DFT results

YScGaN3 (space group P3m1, #156) / DFT (LDA) / theoretical band gap: 0.75 eV
CdZnS2 (space group P3m1, #156), +1.5% (0001) biaxial strain / GLLB-SC / theoretical band gap: 2.52 eV
wurtzite zinc sulphide (space group P6_3mc, #186), -1.5% [1-100] uniaxial strain / HSE06@PBE / theoretical band gap: 3.18 eV [measured: unstrained ZnS (2H, P63mc): band gap = 3.91 eV (2 K, gap at Gamma)]
SrPbZrHfO6 (space group I-4, #82) / DFT (LDA) / theoretical band gap: 3.36 eV